transition-state theory on optB88-vdW//r2SCAN+rVV10 predicts that trichloro(cyclopentadienyl)hafnium adsorbed on a full inhibitor layer of bis(dimethylamino)dimethylsilane (bound by SiMe2(NMe2)2 + H* → SiC4H12N* + C2H7N; 2.1 per nm²) on amorphous SiO2 with 4.1 OH per nm² (1.45 nm² cell, gas at 10 Pa) (remark: not checked against measurements; one patch of a glass that a learned potential made; the slab has a lower form; with estimated vibrations) has a lg θeq for molecular adsorption at 250 °C, with no reactions considered of -5.1.
transition-state theory on rev-vdW-DF2//r2SCAN+rVV10 predicts that (benzene)(1,3-cyclohexadiene)ruthenium adsorbed on a full inhibitor layer of aniline (bound by aniline → C6H6N* + ½ H2; 1.9 per nm²) on bare Ru(0001) slab (surface cell area 1.57 nm², p = 10 Pa) (remark: not checked against measurements; with estimated vibrations) has a lg θeq for molecular adsorption at 250 °C, with no reactions considered of -6.5.
transition-state theory on HSE06-D3(BJ)//r2SCAN+rVV10 gives H2O adsorbed on a full inhibitor layer of methanesulfonic acid (bound by MeSO3H + NH2* → CH3SO3* + NH3; 3.4 per nm²) on amorphous Si₃N₄ film surface with NH₂ and NH site densities of 4.3 and 4.3 nm⁻², respectively (surface cell area 1.16 nm², p = 10 Pa) (remark: r2SCAN+rVV10 missed its lab check on layers' densities and losses; one patch of a glass that a learned potential made; the slab has a lower form) a lg θeq for molecular adsorption at 250 °C, with no reactions considered of -6.5.
transition-state theory on r2SCAN+rVV10 predicts that pentakis(dimethylamido)tantalum adsorbed on a full inhibitor layer of acetylacetone (enol) (bound by Hacac → C5H7O2* + ½ H2; 2.7 per nm²) on bare W(110) slab (surface cell area 1.48 nm², p = 10 Pa) (remark: not checked against measurements; with estimated vibrations) has a lg θeq for molecular adsorption at 250 °C, with no reactions considered of -8.6.